1. TiOF2 (P1): DFT-r2SCAN ΔE_f -3.53 eV atom⁻¹
2. Os2O5Cl2 (I4/mmm): DFT-r2SCAN ΔE_f -0.92 eV atom⁻¹
3. Rb2PbGeBr6 (Pc): DFT-r2SCAN ΔE_f -1.33 eV atom⁻¹
4. Na3BO3 (P-62m): DFT-r2SCAN ΔE_f -2.09 eV atom⁻¹
5. La3NiCl3 (Pm-3m): r²SCAN+rVV10 ΔE_f -1.72 eV atom⁻¹
6. TaNb4Sb2Te2 (Cm): r²SCAN+rVV10 ΔE_f -0.41 eV atom⁻¹
7. PdPtP4 (P21/c): r²SCAN+rVV10 ΔE_f -0.58 eV atom⁻¹
8. NaCaCu2Sb2 (P-3m1): DFT-r2SCAN ΔE_f -0.51 eV atom⁻¹
9. CaGa2Br5Cl (Pnma): r²SCAN+rVV10 ΔE_f -1.40 eV atom⁻¹
10. orthorhombic Bi2Se3: r²SCAN+rVV10 ΔE_f -0.43 eV atom⁻¹; vs experiment: Bi2Se3 (R-3m): formation enthalpy -139.95 kJ/mol
11. LiTiO(BO3) (Pnma): DFT-r2SCAN ΔE_f -2.84 eV atom⁻¹
12. Na2AgSn (F-43m): DFT-r2SCAN ΔE_f -0.16 eV atom⁻¹